| Crystal | Symmetry | Case | Functional | Result |
|---|---|---|---|---|
| orthorhombic KHI<sub>2</sub> | Immm, No. 71 | - | r²SCANh | net magnetization 0.0 μB/atom |
| NaTi2Cl9 | P63/m | temperature: 300 | Boltzmann equation in r²SCAN+U+rVV10 | directionally averaged lattice thermal conductivity κ<sub>lat</sub> at 300 K from r2SCAN+U with van der Waals corrections 0.63 W/m·K; r2SCAN+U BTE phonon thermal conductivity κ<sub>ph</sub> in the direction of poorest heat conduction at 300 K 0.54 W/m·K; κ<sub>L</sub>,max/κ<sub>L</sub>,min at 300 K from the r²SCAN+U phonon BTE 1.54; mean relative phonon linewidth at 300 K (BTE, r2SCAN+U) 7.04 %; relative contribution of phonon coherences to the lattice thermal conductivity at 300 K (BTE, r2SCAN+U) 42.80 % |
| Sc2Sn3TeO12 | Cmm2 | temperature: 300 | r2SCAN | lattice contribution to the c-axis thermal conductivity at 300 K from Boltzmann transport theory at the r2SCAN level 21.42 W/m·K; κ<sub>L</sub>(isotopically pure)/κ<sub>L</sub>(natural) − 1 (r2SCAN, 300 K) 2.2 % |
| Mn5Si3-type Y<sub>5</sub>Si<sub>3</sub> | - | - | r²SCAN+rVV10 | shear modulus 58 GPa; Young's modulus E 139 GPa |
| YIrH6 | P3221 | - | r2SCAN | V/N 8 Å³ per atom |
| Ba6CoSc2Ta3O18 | P-6m2 | - | the Bethe-Salpeter equation (on r²SCAN's bands) | S<sub>1</sub> exciton binding energy (BSE) 1.772 eV; exciton singlet–triplet splitting 586.8 meV; E(first non-dark singlet) − E(S<sub>1</sub>) 1204 meV |
| monoclinic BaCu<sub>2</sub>O<sub>4</sub> | C2/m, No. 12 | temperature: 300 | r²SCAN+U | c-axis lattice thermal conductivity at 300 K from the Boltzmann transport equation with r2SCAN+U 2.98 W/m·K |
| orthorhombic ScZr<sub>2</sub>N<sub>3</sub> | Pnnm, No. 58 | - | r2SCAN | shear modulus 175 GPa; Young's modulus E 425 GPa |